According to AM05, Si<sub>2</sub>TiZr (space group Pmn2<sub>1</sub>) (remark: doubtful: it includes the strain energy of another functional's geometry) has an energy of formation of -0.94 eV/atom.

According to DFT-PBEsol, CdMgO<sub>4</sub>Zn<sub>2</sub> (space group Pm) (m/n superlattice, m = 2, n = 2) has an energy of formation of -1.66 eV/atom.

At the DFT (LDA) level, cubic BaSnO3 (space group Pm-3m) (remark: doubtful: it includes the strain energy of another functional's geometry) shows an energy of formation of -2.63 eV/atom.

At the LAK level, GaHf<sub>2</sub>Pt (space group Pmmm) (remark: doubtful: it includes the strain energy of another functional's geometry) shows an energy of formation of -0.67 eV/atom.

At the PET-MAD-S 1.6 (machine-learned potential) level, MnP-type PdSi (space group Pnma) shows an energy of formation of -0.51 eV/atom. Measurements on it find a formation enthalpy of -54 kJ/mol.

According to optB88-vdW, AsIn<sub>4</sub>N<sub>2</sub>Sb (space group Pmm2) (m/n superlattice, m = 2, n = 2) has an energy of formation of 0.15 eV/atom.

According to RPBE, CuFe<sub>2</sub>Ni<sub>4</sub>Pt (space group P2/m) (m/n superlattice, m = 1, n = 1) (remark: doubtful: it includes the strain energy of another functional's geometry) has an energy of formation of -0.03 eV/atom.

At the DFT-PBE level, Ge<sub>2</sub>MoSi<sub>2</sub>W (space group C2/m) (m/n superlattice, m = 2, n = 2) (remark: doubtful: it includes the strain energy of another functional's geometry) shows an energy of formation of -0.17 eV/atom.

According to DFT (r2SCAN), BiLiO<sub>6</sub>Sn<sub>2</sub> (space group R3) has an energy of formation of -1.70 eV/atom.

At the SevenNet-l3i5 (machine-learned potential) level, KNaNbO<sub>6</sub>Ta (space group R3) (m/n superlattice, m = 1, n = 1) shows an energy of formation of -2.53 eV/atom.

At the PBE+D3(BJ) level, LiNaSeTe (space group P3m1) (m/n superlattice, m = 2, n = 2) (remark: doubtful: it includes the strain energy of another functional's geometry) shows an energy of formation of -0.73 eV/atom.

At the DFT-PBEsol level, CdMg<sub>2</sub>S<sub>4</sub>Zn (space group C2/m) shows an energy of formation of -0.99 eV/atom.